Q: What does r2SCAN meta-GGA give for Ti4MoSb (P-3m1)?
A: The density is 6.57 g/cm³, the energy above competing phases is 139 meV/atom, the cohesive energy is 4.68 eV/atom and the states at Fermi level is 0.86 per eV per atom.

Task: estimate the r2SCAN+rVV10 result for As1 K3 S11 Ta2 (Cc).
Answer: net magnetic moment 0.00 μB per atom

Q: What does DFT-LDA give for MoTc2Si (Fm-3m)?
A: The depth of absorption at 30.4 nm by TDDFT is 9.6 nm, the depth of absorption at 58.4 nm by TDDFT is 6.1 nm, the reflectance at 30.4 nm by TDDFT is 1.53 % and the reflectance at 58.4 nm by TDDFT is 29.2 %.

Q: What does r2SCAN, averaged at 300 K give for Hg4B6O13 (I-43m)?
A: The mean hole mass is 13.34 mₑ.

Q: What does r2SCAN+rVV10 give for Ag1 S6 Ta3 (P-62m)?
A: The calculated band gap is 0.00 eV.

When BaHCl (P4/nmm) is measured, the density is 4.15 g/cm³ (PbFCl type).
Q: What does r2SCAN+rVV10 give for matlockite-type BaHCl?
A: The density is 4.21 g/cm³, the energy above competing phases is -45 meV/atom and the cohesive energy is 3.87 eV/atom.

Q: What does r2SCAN+rVV10 give for P3 Rb2 (Fmmm)?
A: The calculated Kane energy of the transition across the least direct gap is 0.04 eV and the calculated height of the onset of absorption above the band gap is 0.47 eV.

Q: What does r2SCAN meta-GGA give for B2 Li2 Se5 (C2/c)?
A: The formation energy is -0.61 eV per atom.